First-principles data

- CaBi2 (Cmcm): r2SCAN+rVV10 density of states at the Fermi level with spin-orbit coupling 0.31 per eV per atom
- ThSiBr (P-3m1): r2SCAN+rVV10 density of states at the Fermi level with spin-orbit coupling 0.26 per eV per atom
- barium platinum germanide (Ba5Pt2Ge) (I4/mcm): r2SCAN density of states at the Fermi level with spin-orbit coupling 0.73 per eV per atom
- WTe2 (Pmn21): r2SCAN+rVV10 density of states at the Fermi level with spin-orbit coupling 0.12 per eV per atom
- platinum bismuth arsenide (Pt6Bi2As) (C2/m): r2SCAN density of states at the Fermi level with spin-orbit coupling 0.68 per eV per atom
- Sc4Hf4Zr (C2/m): r2SCAN density of states at the Fermi level with spin-orbit coupling 0.98 per eV per atom, cohesive energy Ec including the spin-orbit interaction 5.04 eV atom⁻¹
- Cr2SbTe6 (P-31m): r2SCAN+rVV10 density of states at the Fermi level with spin-orbit coupling 0.38 per eV per atom
- intermetallic La2PtAu3Ga4 (P-4m2): r2SCAN density of states at the Fermi level with spin-orbit coupling 0.48 per eV per atom